Calculated properties

## HfAuAg (I4mm, no. 107), V_Ag^× defect, 27-site supercell, all Δμ = 0 relative to the elemental phases
DFT-r2SCAN results
defect formation energy: 0.9 eV

## InNiGe (F-43m, no. 216), Ni_Ge^× defect, 24-site supercell, all Δμ = 0 relative to the elemental phases
DFT-PBEsol results
remark: doubtful
defect formation energy: 1.0 eV

## In4PAs2Sb (P1, no. 1), Cu_i^× defect, 32-site supercell, all Δμ = 0 relative to the elemental phases
DFT-PBEsol results
remark: doubtful
defect formation energy: 1.4 eV

## Pd2Au3Cu (C2/m, no. 12), Au_Cu^× defect, 36-site supercell, all Δμ = 0 relative to the elemental phases
SevenNet-0 (machine-learned potential) results
defect formation energy: 0.2 eV

## PbSn4Se5 (C2/m), neutral Pb-on-Se antisite (next to 2 Pb and 4 Sn), 30-atom cell, from the pure elements
PET-MAD-S 1.6 (machine-learned potential) results
defect formation energy: 2.2 eV

## ordered MoS1.5Se0.5 (R3m, no. 160), S_Se^× defect (site 1 of 2), 36-site supercell, all Δμ = 0 relative to the elemental phases
r2SCAN-L results
remark: doubtful: it includes the strain energy of another functional's geometry
defect formation energy: -0.5 eV

## Rh2AgZn3 (Cmmm, no. 65), Ag_Zn^× defect (14-fold site), 24-site supercell, all Δμ = 0 relative to the elemental phases
DFT-HSE06 results
remark: doubtful: it includes the strain energy of another functional's geometry
defect formation energy: 1.6 eV

## Mg3RhZn8 (Cm), neutral Zn vacancy (site 3 of 4), 36-atom cell, from the pure elements
SG4 results
remark: doubtful: it includes the strain energy of another functional's geometry
defect formation energy: 0.4 eV